First-principles data

With DFT-r2SCAN, we obtain for the (111) face of monoclinic BiInO4 (space group P2/c) a VBM depth below vacuum of 6.15 eV. Calculations on interstitial F in AlGeAsO6 (space group P42nm) with r²SCAN, against HSE06's band edges yield a donor CTL below the CB minimum of 1.81 eV, an acceptor level above the VBM of 2.11 eV and a min(E_T − E_V, E_C − E_T) for the deepest defect level of 1.81 eV. With DFT-r2SCAN, we obtain for orthorhombic W2Ni2B2H (space group Amm2) (spin polarisation off) a volume per atom of 9.2 Å³/atom. With DFT-r2SCAN, we obtain for orthorhombic Mg2CdZn2S5 (space group Pmm2) a shear modulus of elasticity of 25 GPa and a tensile modulus of 66 GPa.